Relaxed structures from a DFT study of OH adsorbed on Al/Rh-terminated RhAl(110) precovered with 8.9 O per nm²

They can include metastable forms and reference structures, such as a clean host or a free molecule. Learned potentials proposed many of the starting structures, and made any amorphous part.

A slab (Al32HO10Rh32), relaxed in rev-vdW-DF2 with the first 32 atoms held:
75
Lattice="10.3569 0 0 -3.4523 9.7646 0 0 0 22.5" pbc="T T F"
Rh 0.863 1.221 6
Al 3.452 1.221 6
Rh 6.042 1.221 6
Al 8.631 1.221 6
Al 0 3.662 6
Rh 2.589 3.662 6
Al 5.178 3.662 6
Rh 7.768 3.662 6
Rh -0.863 6.103 6
Al 1.726 6.103 6
Rh 4.315 6.103 6
Al 6.905 6.103 6
Al -1.726 8.544 6
Rh 0.863 8.544 6
Al 3.452 8.544 6
Rh 6.042 8.544 6
Al 0 0 8.114
Rh 2.589 0 8.114
Al 5.178 0 8.114
Rh 7.768 0 8.114
Rh -0.863 2.441 8.114
Al 1.726 2.441 8.114
Rh 4.315 2.441 8.114
Al 6.905 2.441 8.114
Al -1.726 4.882 8.114
Rh 0.863 4.882 8.114
Al 3.452 4.882 8.114
Rh 6.042 4.882 8.114
Rh -2.589 7.324 8.114
Al 0 7.324 8.114
Rh 2.589 7.324 8.114
Al 5.179 7.324 8.114
Rh 6.051 1.232 10.123
Rh 0.856 8.531 10.122
Rh 0.873 1.212 10.225
Al 3.461 1.214 10.202
Al 8.636 1.21 10.215
Al 0.006 3.657 10.195
Rh 2.6 3.654 10.222
Al 5.182 3.666 10.228
Rh 7.774 3.661 10.222
Rh -0.858 6.098 10.224
Al 1.738 6.1 10.215
Rh 4.299 6.106 10.214
Al 6.911 6.099 10.212
Al -1.728 8.539 10.23
Al 3.469 8.532 10.183
Rh 6.033 8.559 10.213
Rh 7.593 0.058 12.112
Rh -0.845 2.431 12.121
Rh 4.374 2.358 12.136
Rh 0.881 4.864 12.122
Rh 2.476 7.466 12.11
Rh -0.762 9.734 12.138
Rh 6.054 4.908 12.159
Rh 7.748 7.301 12.161
Al 1.795 2.384 12.62
Al 6.931 2.553 12.573
Al 3.449 4.964 12.587
Al -0.1 7.255 12.59
Al 6.828 9.74 12.589
Al 8.619 4.889 12.689
O 5.986 1.227 13.316
O 0.844 8.592 13.306
O 0.604 1.365 13.49
O 2.38 3.841 13.485
Al 4.913 7.509 13.492
O 8.106 3.428 13.585
O -0.523 5.844 13.588
O 4.701 5.781 13.597
O 6.471 8.285 13.594
O 3.56 8.473 14.008
Al 2.09 9.503 14.245
O 4.971 0.008 15.822
H 5.305 0.667 16.441

A slab (Al32HO10Rh32), relaxed in rev-vdW-DF2 with the first 32 atoms held:
75
Lattice="10.3569 0 0 -3.4523 9.7646 0 0 0 22.5" pbc="T T F"
Rh 0.863 1.221 6
Al 3.452 1.221 6
Rh 6.042 1.221 6
Al 8.631 1.221 6
Al 0 3.662 6
Rh 2.589 3.662 6
Al 5.178 3.662 6
Rh 7.768 3.662 6
Rh -0.863 6.103 6
Al 1.726 6.103 6
Rh 4.315 6.103 6
Al 6.905 6.103 6
Al -1.726 8.544 6
Rh 0.863 8.544 6
Al 3.452 8.544 6
Rh 6.042 8.544 6
Al 0 0 8.114
Rh 2.589 0 8.114
Al 5.178 0 8.114
Rh 7.768 0 8.114
Rh -0.863 2.441 8.114
Al 1.726 2.441 8.114
Rh 4.315 2.441 8.114
Al 6.905 2.441 8.114
Al -1.726 4.882 8.114
Rh 0.863 4.882 8.114
Al 3.452 4.882 8.114
Rh 6.042 4.882 8.114
Rh -2.589 7.324 8.114
Al 0 7.324 8.114
Rh 2.589 7.324 8.114
Al 5.179 7.324 8.114
Rh 2.569 3.66 10.145
Rh 0.867 1.215 10.219
Al 3.448 1.2 10.181
Rh 6.038 1.221 10.191
Al 8.624 1.23 10.212
Al 5.195 3.67 10.194
Rh 7.809 3.657 10.17
Al 1.706 6.1 10.225
Rh 4.298 6.127 10.176
Al 6.895 6.116 10.181
Al -1.729 8.526 10.206
Rh 0.873 8.542 10.181
Al 3.45 8.558 10.217
Rh 6.027 8.563 10.189
Al 0.023 3.678 10.28
Rh -0.856 6.093 10.265
Rh 7.757 0.029 12.135
Rh 4.288 2.454 12.06
Rh 6.057 4.895 12.094
Rh 2.574 7.318 12.124
Rh 7.692 7.331 12.115
Rh -0.836 9.713 12.111
Rh 9.483 2.415 12.168
Rh 1.053 4.873 12.245
Al 5.197 0.035 12.555
Al 1.675 2.335 12.561
Al -1.676 4.85 12.645
Al 6.891 9.732 12.59
Al 5.065 7.205 12.697
O 2.683 3.583 13.379
Al 0.03 7.081 13.394
O 5.813 8.621 13.489
O 0.632 8.721 13.496
O 1.112 0.964 13.558
O 6.258 1.065 13.582
Al 6.58 2.785 13.645
O 8.24 3.377 13.603
Al 4.073 4.638 13.636
O -1.552 6.357 13.619
O 3.798 6.381 13.737
O 0.988 5.899 14.304
O 5.481 3.925 14.397
H 1.921 6.145 14.477

A slab (Al32HO10Rh32), relaxed in rev-vdW-DF2 with the first 32 atoms held:
75
Lattice="10.3569 0 0 -3.4523 9.7646 0 0 0 22.5" pbc="T T F"
Rh 0.863 1.221 6
Al 3.452 1.221 6
Rh 6.042 1.221 6
Al 8.631 1.221 6
Al 0 3.662 6
Rh 2.589 3.662 6
Al 5.178 3.662 6
Rh 7.768 3.662 6
Rh -0.863 6.103 6
Al 1.726 6.103 6
Rh 4.315 6.103 6
Al 6.905 6.103 6
Al -1.726 8.544 6
Rh 0.863 8.544 6
Al 3.452 8.544 6
Rh 6.042 8.544 6
Al 0 0 8.114
Rh 2.589 0 8.114
Al 5.178 0 8.114
Rh 7.768 0 8.114
Rh -0.863 2.441 8.114
Al 1.726 2.441 8.114
Rh 4.315 2.441 8.114
Al 6.905 2.441 8.114
Al -1.726 4.882 8.114
Rh 0.863 4.882 8.114
Al 3.452 4.882 8.114
Rh 6.042 4.882 8.114
Rh -2.589 7.324 8.114
Al 0 7.324 8.114
Rh 2.589 7.324 8.114
Al 5.179 7.324 8.114
Al 8.651 1.259 10.137
Rh 6.049 8.54 10.149
Rh 0.909 1.211 10.19
Al 3.484 1.213 10.245
Rh 6.04 1.223 10.164
Rh 2.605 3.643 10.22
Al 0.003 3.666 10.188
Rh 7.74 3.708 10.192
Rh -0.885 6.114 10.226
Al 1.714 6.077 10.162
Rh 4.299 6.088 10.204
Al 6.884 6.12 10.246
Rh 0.839 8.536 10.168
Al 3.45 8.534 10.209
Al 5.185 3.652 10.263
Al -1.739 8.545 10.252
Rh 7.832 0.049 12.04
Rh 9.495 2.434 12.063
Rh 0.865 4.882 12.112
Rh 2.526 7.319 12.091
Rh -0.829 9.751 12.148
Rh 4.401 2.368 12.186
Rh 6.014 4.917 12.161
Rh 7.66 7.396 12.181
Al 1.728 2.384 12.632
Al 3.485 4.859 12.577
Al 8.57 4.856 12.63
Al -0.131 7.31 12.568
O 2.331 3.835 13.488
O -0.612 5.873 13.515
Al 4.723 7.683 13.494
O 0.921 8.447 13.475
Al 2.338 9.467 13.534
Al 10.048 0.376 13.578
Al 7.355 2.253 13.588
O 4.497 5.947 13.591
O 1.339 0.973 13.685
O 5.768 1.458 13.745
O 7.385 4.003 13.68
O 6.351 8.38 13.684
O 8.687 1.29 14.299
O 3.598 8.658 14.693
H 4.103 9.319 15.214

A slab (Al32O9Rh32), relaxed in rev-vdW-DF2 with the first 32 atoms held:
73
Lattice="10.3569 0 0 -3.4523 9.7646 0 0 0 22.5" pbc="T T F"
Rh 0.863 1.221 6
Al 3.452 1.221 6
Rh 6.042 1.221 6
Al 8.631 1.221 6
Al 0 3.662 6
Rh 2.589 3.662 6
Al 5.178 3.662 6
Rh 7.768 3.662 6
Rh -0.863 6.103 6
Al 1.726 6.103 6
Rh 4.315 6.103 6
Al 6.905 6.103 6
Al -1.726 8.544 6
Rh 0.863 8.544 6
Al 3.452 8.544 6
Rh 6.042 8.544 6
Al 0 0 8.114
Rh 2.589 0 8.114
Al 5.178 0 8.114
Rh 7.768 0 8.114
Rh -0.863 2.441 8.114
Al 1.726 2.441 8.114
Rh 4.315 2.441 8.114
Al 6.905 2.441 8.114
Al -1.726 4.882 8.114
Rh 0.863 4.882 8.114
Al 3.452 4.882 8.114
Rh 6.042 4.882 8.114
Rh -2.589 7.324 8.114
Al 0 7.324 8.114
Rh 2.589 7.324 8.114
Al 5.179 7.324 8.114
Rh 0.866 1.221 10.211
Al 3.451 1.222 10.226
Rh 6.025 1.245 10.177
Al 8.629 1.218 10.195
Al 0 3.662 10.205
Rh 2.59 3.66 10.212
Al 5.178 3.662 10.233
Rh 7.767 3.664 10.211
Rh -0.865 6.103 10.211
Al 1.729 6.107 10.197
Rh 4.333 6.079 10.177
Al 6.906 6.102 10.226
Al -1.726 8.544 10.233
Al 3.452 8.544 10.163
Rh 6.07 8.537 10.177
Rh 0.834 8.552 10.177
Rh 9.483 2.425 12.124
Rh 0.874 4.898 12.124
Rh 2.613 7.357 12.077
Rh 4.293 9.733 12.075
Rh 2.597 0.011 12.159
Rh 4.31 2.428 12.159
Rh 6.049 4.894 12.158
Rh 7.758 7.314 12.158
Al 1.728 2.441 12.593
Al 6.876 2.363 12.638
Al -1.727 4.884 12.593
Al 3.483 4.962 12.641
Al 0.065 7.379 12.641
Al 6.84 9.711 12.638
O 0.659 1.332 13.501
O 7.941 3.507 13.502
O 2.415 3.818 13.502
O -0.658 5.992 13.503
O 5.662 1.485 13.638
O 4.702 5.827 13.644
Al 4.806 7.58 13.639
O 6.418 8.274 13.638
O 0.475 8.817 13.644
Al 2.092 9.498 13.639
O 3.444 8.532 14.251
